## GaAs, defect pair of H in an interstitial position and an As vacancy, charge -1, spin 1/2, about C1 symmetry, nucleus: As with 4 Ga at 2.44 to 2.49 Å, 2.49 Å from the atom with the most spin
r2SCAN on HSE06 geometries results
remark: this charge is never the stable one
quadrupole coupling constant e²qQ/h of ⁷⁵As: -20.9 MHz
spin density integrated over the atom's Voronoi cell: 0.077 electrons